Crystal  Symmetry  System  Theory  Result  experiment
orthorhombic MgMoO<sub>3</sub>  Cmcm  -  GGA-PBEsol  atomic volume 9.8 Å³ per atom  -
trigonal CdHgZn<sub>2</sub>Se<sub>4</sub>  P3m1  biaxially strained by +1% in the (11-20) plane  Stillinger-Weber (force field)  strain energy 1.610 meV atom⁻¹; average in-plane stress (tensile positive) 1.014 GPa  -
tetragonal Rb<sub>4</sub>CuFeF<sub>8</sub>  I4/mcm  -  PBE+U  length of lattice vector a 6.121 Å; c 27.19 Å  -
monoclinic Si<sub>4</sub>C  C2/m  9 GPa  GFN1-xTB (tight binding)  atomic volume 16.3 Å³ per atom  -
α-quartz germania  P3<sub>2</sub>21  -  PBE0  theoretical VBM–CBM gap 6.09 eV  band gap 6.6 eV (hexagonal, quartz type)
cubic ordered SnSe<sub>0.75</sub>S<sub>0.25</sub>  Pm-3m  -  GGA-PBE  atomic volume 27.1 Å³ per atom  -
NaInI4  -  sheet  GGA-PBE  CBM depth below vacuum 4.91 eV  -
orthorhombic TbV<sub>2</sub>B<sub>2</sub>  Fddd  -  GGA-PBE  atomic volume 14.6 Å³ per atom  -